compound & space group & system & functional & result \\
\hline
Zr4GaSi & I422, No. 97 & - & MS2 & density of states within about 0.2 eV of the Fermi energy 0.749 states/eV per atom \\
ZrAl3-type Pd3In & I4/mmm & +1% uniaxial strain along [001] & r²SCAN & density of states within about 0.2 eV of the Fermi energy 0.320 states/eV per atom; strain energy 0.374 meV atom⁻¹; σ (uniaxial, tension positive) 0.706 GPa \\
MgSnTe2 & R-3m & - & rSCAN & density of states within about 0.2 eV of the Fermi energy 0.016 states/eV per atom \\
LuTaC2 & R-3m, No. 166 & - & TM & density of states within about 0.2 eV of the Fermi energy 0.158 states/eV per atom; Fermi-surface average of vF 5.641 10⁵ m/s \\
LaZnAs & P3m1, No. 156 & on the lattice of LaAuAs & HISS+SOC & density of states within about 0.2 eV of the Fermi energy 0.106 states/eV per atom \\
TaVPt6 & Cmmm, No. 65 & +2.4% biaxial strain in the (001) plane & r²SCAN+D3(BJ) & density of states within about 0.2 eV of the Fermi energy 0.573 states/eV per atom; spin polarization around the Fermi energy 29.65 %; largest local magnetic moment (spin contribution) 1.558 μB; strain energy 27.63 meV atom⁻¹; mean in-plane stress (negative in compression) 11.79 GPa \\
Co2NbSi3 & P-4m2, No. 115 & - & r²SCAN & density of states within about 0.2 eV of the Fermi energy 0.427 states/eV per atom \\
eta-AuSn4 & Ccce, No. 68 & +0.8% uniaxial strain along [001] & r²SCAN & density of states within about 0.2 eV of the Fermi energy 0.404 states/eV per atom; strain energy 0.442 meV atom⁻¹; σ (uniaxial, tension positive) 0.619 GPa \\